| Crystal | Symmetry | System | Method | Remark | Result |
|---|---|---|---|---|---|
| W2MoGe2Si4 | #12 | (010) face, 6.9 Å film | DFT (r2SCAN) | - | work function 4.29 eV |
| ZrPtSi | #216 | (110) face, 10.7 Å film | HSE06@PBE | doubtful: the step to a band edge, which was taken from another method's bands, may not hold here | calculated minimum vertical band gap 0.487 eV |
| vacancy-ordered double perovskite Rb2PtCl6 | - | - | GW (G₀W₀@PBE) | - | calculated energy gap 4.15 eV |
| wurtzite SiC | - | (10-10) face, 13.4 Å film, hydrogen-capped | HSE06@PBE | - | ionization potential (IP) 5.51 eV |